Simulation summary

Calculations on a T-phase (P42/nmc) Hf0.5Zr0.5O2 (101) film with 6 layers of metal ions and vacuum on both sides (indexed on a 3.6 × 3.6 × 5.2 Å cell, Hf and Zr in alternate planes, with 2 H2O taken up on each face per 45 Å² cell) with PBEsol on r²SCAN+rVV10 geometries (remark: not checked against measurements; sensitive to the arrangement of H) yield a magnitude of the difference between its faces' vacuum levels of 0.16 eV.
With LDA on r²SCAN+rVV10 geometries, we obtain for a T-phase (P42/nmc) HfO2 (101) film with 5 layers of metal ions and vacuum on both sides (indexed on a 3.6 × 3.6 × 5.2 Å cell, with 1 NH3 taken up on each face per 45 Å² cell) (remark: not checked against measurements; it may have no barrier to the lower form; sensitive to the arrangement of H; only metastable) a magnitude of the difference between its faces' vacuum levels of 0.00 eV.
Calculations on a vacuum-separated ZrO2 (110) slab containing 8 cation layers and constructed from the monoclinic structure (space group P21/c) (with 1 HCl taken up on each face per 39 Å² cell) with r²SCAN on r²SCAN+rVV10 geometries (remark: not checked against measurements; sensitive to the arrangement of H) yield a magnitude of the difference between its faces' vacuum levels of 0.00 eV.
Calculations on free-standing α-Al2O3 in the corundum structure (R-3c, (0001) slab, thickness = 8 cation layers) (indexed on a 4.8 × 4.8 × 13.0 Å cell, with 1 HF taken up on each face per 20 Å² cell) with PBEsol on r²SCAN+rVV10 geometries (remark: not checked against measurements; sensitive to the arrangement of H) yield a magnitude of the difference between its faces' vacuum levels of 0.00 eV.
With LDA on r²SCAN+rVV10 geometries, we obtain for a free-standing (112)-oriented anatase TiO2 film (I41/amd, 6 cation layers thick) (with 1 × (O replaced by NH) on each face per 29 Å² cell) (remark: not checked against measurements; sensitive to the arrangement of H) a magnitude of the difference between its faces' vacuum levels of 0.01 eV.